First-principles data

crystal & space group & case & functional & remark & result \\
\hline
HgZnSeTe & R3m & -3% biaxial strain in (10-10), no Poisson relaxation & GGA-PBEsol & - & average distance from each atom to its closest neighbor 2.535 Å; shortest Se–neighbor distance in the first coordination shell 2.493 Å; longest Se bond length in the first coordination shell 2.580 Å \\
TiTaO$_{4}$ & Cmmm & fixed TiVO$_{4}$ cell & GGA-PBEsol & - & average distance from each atom to its closest neighbor 1.912 Å; mean distance between the tantalum site and the 6 closest atoms 1.966 Å \\
Cd$_{6}$SSe$_{5}$ & P3m1 & shear strain of +3.38% between the [0001] and [11-20] directions & GGA-PBE & - & average distance from each atom to its closest neighbor 2.651 Å; shortest Se–neighbor distance in the first coordination shell 2.671 Å; longest Se bond length in the first coordination shell 2.693 Å \\
Ca$_{2}$Ni$_{6}$P$_{5}$ & I4/mmm & +3% [001] uniaxial strain, lateral dimensions fixed & GGA-PBEsol & - & average distance from each atom to its closest neighbor 2.369 Å; shortest Ca–neighbor distance in the first coordination shell 2.947 Å; longest Ca bond length in the first coordination shell 3.073 Å \\
VSeTe & P-6m2 & fixed MoSeTe cell & rev-vdW-DF2 & - & average distance from each atom to its closest neighbor 2.602 Å; mean distance between the vanadium site and the 6 closest atoms 2.602 Å \\
Zr$_{3}$TiZn$_{8}$ & R3m & +2.25% [0001] uniaxial strain, lateral dimensions fixed & r²SCAN & - & average distance from each atom to its closest neighbor 2.724 Å; shortest Zr–neighbor distance in the first coordination shell 3.002 Å; longest Zr bond length in the first coordination shell 3.261 Å \\
PtPd$_{7}$Si$_{4}$ & Pmm2 & fixed PtNi$_{7}$Si$_{4}$ cell & GGA-PBEsol & - & average distance from each atom to its closest neighbor 2.330 Å; average first-shell bond length around the Pd site 2.545 Å \\
Sn3GeS2Se6 & P-3m1 & +1.6% biaxial strain in the (0001) plane, other dimensions held & PBE+D3(BJ) & - & average distance from each atom to its closest neighbor 2.676 Å; shortest Se–neighbor distance in the first coordination shell 2.637 Å; longest Se bond length in the first coordination shell 2.724 Å \\
ZrCuPb & P6$_{3}$/mmc & +2.4% biaxial strain in (0001), no Poisson relaxation & GGA-PBE & - & average distance from each atom to its closest neighbor 2.864 Å; shortest Cu–neighbor distance in the first coordination shell 2.714 Å; longest Cu bond length in the first coordination shell 2.714 Å \\
Ta$_{3}$Al$_{3}$C$_{5}$ & P6$_{3}$/mmc & fixed Zr$_{3}$Al$_{3}$C$_{5}$ cell & GGA-PBE & - & average distance from each atom to its closest neighbor 2.141 Å; mean distance between the tantalum site and the 6 closest atoms 2.361 Å \\
Ta2NbSi6 & C222 & on the lattice of Ta2NbGe6 & GGA-PBE & - & average distance from each atom to its closest neighbor 2.671 Å; mean distance between the silicon site and the 10 closest atoms 2.806 Å \\
W4Se7S & Cm & +0.75% shear strain between [001] and [010] & PBE+D3(BJ) & - & average distance from each atom to its closest neighbor 2.502 Å; shortest Se–neighbor distance in the first coordination shell 2.530 Å; longest Se bond length in the first coordination shell 2.543 Å \\
Rb$_{2}$O$_{6}$IBr & Cm & - & GGA-PBEsol & doubtful & average distance from each atom to its closest neighbor 2.010 Å \\
Ag2 Al4 Mo1 Nb1 & Pmm2, orthorhombic & (100) plane strained biaxially by -2.4%, remaining dimensions unchanged & GGA-PBEsol & - & average distance from each atom to its closest neighbor 2.705 Å; shortest Ag–neighbor distance in the first coordination shell 2.692 Å; longest Ag bond length in the first coordination shell 2.869 Å \\
Ge$_{2}$CO$_{2}$ & I-4m2 & +1% biaxial strain in (001), no Poisson relaxation & PBE+D3(BJ) & - & average distance from each atom to its closest neighbor 1.854 Å; shortest Ge–neighbor distance in the first coordination shell 1.830 Å; longest Ge bond length in the first coordination shell 1.949 Å \\
Co$_{8}$Si$_{3}$Ge & Pm & -3% [010] uniaxial strain, lateral dimensions fixed & GGA-PBEsol & - & average distance from each atom to its closest neighbor 2.263 Å; shortest Ge–neighbor distance in the first coordination shell 2.284 Å; longest Ge bond length in the first coordination shell 2.547 Å \\